Computed values

crystal; space group; system; functional; result
SnTe5; -; nanosheet; GGA-PBE; "mean NN distance 2.955 angstrom; z_max − z_min of the atomic positions 9.850 angstrom; unit-cell edge length a 4.208 angstrom; unit-cell edge length b 12.33 angstrom; average distance from Sn to its 8 nearest neighbors 3.473 angstrom"
Ga3NAs2; I-4m2; (100) surface, 3.8 Å film; GGA-PBE; "mean NN distance 2.169 angstrom; slab thickness d between the centres of the outermost atoms 3.784 angstrom; shortest interatomic distance 1.863 angstrom"
(11-20)-oriented ordered Sc0.5In0.5N surface; P3m1; 3.6 Å slab; r²SCAN; "mean NN distance 2.022 angstrom; slab thickness d between the centres of the outermost atoms 2.047 angstrom; shortest interatomic distance 2.000 angstrom"
(100)-oriented ordered Hg0.8Zn0.2Te surface; Imm2; 9.0 Å slab; DFT-LDA; "mean NN distance 2.667 angstrom; slab thickness d between the centres of the outermost atoms 7.410 angstrom; shortest interatomic distance 2.540 angstrom"
(11-20)-oriented GaAl3N3P surface; P3m1; 8.2 Å slab; GGA-PBE; "mean NN distance 1.928 angstrom; slab thickness d between the centres of the outermost atoms 8.186 angstrom; shortest interatomic distance 1.785 angstrom"
IrO2 (iridium(IV) oxide); -; (100) thin film, thickness ~9 Å, S replacing the outermost O atoms; GGA-PBE; "mean NN distance 2.014 angstrom; z_max − z_min of the atomic positions 9.662 angstrom; separation between a replacement atom and the closest atom in the rest of the thin film 2.177 angstrom"
(010)-oriented PdNiGe2 surface; P21/m; 3.6 Å slab; GGA-PBE; "mean NN distance 2.379 angstrom; slab thickness d between the centres of the outermost atoms 2.971 angstrom; shortest interatomic distance 2.326 angstrom"
SnBiSbTe4; R3m; nanosheet, thickness 1 layer; rev-vdW-DF2; "mean NN distance 3.089 angstrom; z_max − z_min of the atomic positions 11.23 angstrom; unit-cell edge length a 4.374 angstrom"
CeFeSi; P4/nmm; (100) surface, 10.0 Å film; GGA-PBEsol; "mean NN distance 2.415 angstrom; slab thickness d between the centres of the outermost atoms 8.298 angstrom; shortest interatomic distance 2.295 angstrom"
CaPd2As2; I4/mmm; (100) surface, 8.7 Å film; GGA-PBE; "mean NN distance 2.603 angstrom; slab thickness d between the centres of the outermost atoms 7.044 angstrom; shortest interatomic distance 2.462 angstrom"
(110)-oriented Nb3Mo4 surface; C2/m; 8.7 Å slab; GGA-PBEsol; "mean NN distance 2.609 angstrom; slab thickness d between the centres of the outermost atoms 7.664 angstrom; shortest interatomic distance 2.502 angstrom"
3R-MoTe2; R3m; sheet, 1 layer; r2SCAN+rVV10; "mean NN distance 2.719 angstrom; z_max − z_min of the atomic positions 3.588 angstrom; unit-cell edge length a 3.539 angstrom"
(100)-oriented Mg2ZnO3 surface; P21/m; 10.2 Å slab; DFT-LDA; "mean NN distance 1.965 angstrom; slab thickness d between the centres of the outermost atoms 9.176 angstrom; shortest interatomic distance 1.873 angstrom"
cubic BAs; F-43m; (110) surface, 15.3 Å film; GGA-PBE; "mean NN distance 2.063 angstrom; slab thickness d between the centres of the outermost atoms 13.97 angstrom; shortest interatomic distance 2.012 angstrom"
(10-10)-oriented CdSn2Te3 surface; P-3m1; 3.9 Å slab; GGA-PBE; "mean NN distance 2.877 angstrom; slab thickness d between the centres of the outermost atoms 2.151 angstrom; shortest interatomic distance 2.811 angstrom"
AuCuSn2; P-3m1; (10-10) surface, 3.7 Å film; GGA-PBEsol; "mean NN distance 2.612 angstrom; slab thickness d between the centres of the outermost atoms 1.881 angstrom; shortest interatomic distance 2.608 angstrom"
(110)-oriented TiNbSi4 surface; F222; 8.4 Å slab; GGA-PBE; "mean NN distance 2.514 angstrom; slab thickness d between the centres of the outermost atoms 7.747 angstrom; shortest interatomic distance 2.453 angstrom"
(11-20)-oriented ordered Ta0.5Nb0.5C surface; P-6m2; 7.4 Å slab; GGA-PBEsol; "mean NN distance 2.070 angstrom; slab thickness d between the centres of the outermost atoms 5.949 angstrom; shortest interatomic distance 2.016 angstrom"
(010)-oriented InAl2AsSb2 surface; Cm; 8.7 Å slab; r²SCAN; "mean NN distance 2.552 angstrom; slab thickness d between the centres of the outermost atoms 7.289 angstrom; shortest interatomic distance 2.415 angstrom"
GaTeCl; Pnnm; nanosheet, thickness 1 layer; r2SCAN+D3(BJ); "mean NN distance 2.325 angstrom; z_max − z_min of the atomic positions 5.235 angstrom; unit-cell edge length a 4.100 angstrom; unit-cell edge length b 5.831 angstrom"
(11-20)-oriented Pd2AuSn2 surface; P3m1; 6.7 Å slab; GGA-PBEsol; "mean NN distance 2.682 angstrom; slab thickness d between the centres of the outermost atoms 4.724 angstrom; shortest interatomic distance 2.626 angstrom"
NbPSe; Immm; (100) surface, 6.9 Å film; GGA-PBEsol; "mean NN distance 2.440 angstrom; slab thickness d between the centres of the outermost atoms 5.976 angstrom; shortest interatomic distance 2.199 angstrom"
(010)-oriented AgTlSe surface; Pnma; 11.5 Å slab; r²SCAN; "mean NN distance 2.770 angstrom; slab thickness d between the centres of the outermost atoms 9.805 angstrom; shortest interatomic distance 2.493 angstrom"
PbF2 (plumbous fluoride); Fm-3m; (111) face, 3.4 Å slab; GGA-PBEsol; "mean NN distance 2.537 angstrom; slab thickness d between the centres of the outermost atoms 1.608 angstrom; shortest interatomic distance 2.537 angstrom"
(110)-oriented Sc2CN surface; P4/mmm; 4.6 Å slab; GGA-PBE; "mean NN distance 2.209 angstrom; slab thickness d between the centres of the outermost atoms 2.379 angstrom; shortest interatomic distance 2.131 angstrom"
(010)-oriented HfTaCrN3 surface; Imm2; 6.5 Å slab; GGA-PBEsol; "mean NN distance 2.092 angstrom; slab thickness d between the centres of the outermost atoms 4.595 angstrom; shortest interatomic distance 2.017 angstrom"
(10-10)-oriented wurtzite indium mononitride surface; P63mc; 6.2 Å slab; GGA-PBE; "mean NN distance 2.092 angstrom; slab thickness d between the centres of the outermost atoms 4.184 angstrom; shortest interatomic distance 2.068 angstrom"
(100)-oriented LaBiOSe2 surface; P4/nmm; 4.1 Å slab; GGA-PBEsol; "mean NN distance 2.486 angstrom; slab thickness d between the centres of the outermost atoms 4.824 angstrom; shortest interatomic distance 2.267 angstrom"
NaBiF4 (sodium bismuth tetrafluoride); R-3m; (11-20) face, 6.0 Å slab; r²SCAN; "mean NN distance 2.253 angstrom; slab thickness d between the centres of the outermost atoms 3.945 angstrom; shortest interatomic distance 2.192 angstrom"
MoAsF; R3m; nanosheet, thickness 1 layer; PBE+D3(BJ); "mean NN distance 2.314 angstrom; z_max − z_min of the atomic positions 3.186 angstrom; unit-cell edge length a 3.023 angstrom"
Bi (elemental bismuth); -; (11-20) thin film, thickness ~9 Å, Sn replacing the outermost Bi atoms; GGA-PBEsol; "mean NN distance 3.046 angstrom; z_max − z_min of the atomic positions 6.443 angstrom; separation between a replacement atom and the closest atom in the rest of the thin film 3.046 angstrom"
(101)-oriented L10 NiFe surface; P4/mmm; 6.1 Å slab; GGA-PBEsol; "mean NN distance 2.445 angstrom; slab thickness d between the centres of the outermost atoms 3.991 angstrom; shortest interatomic distance 2.441 angstrom"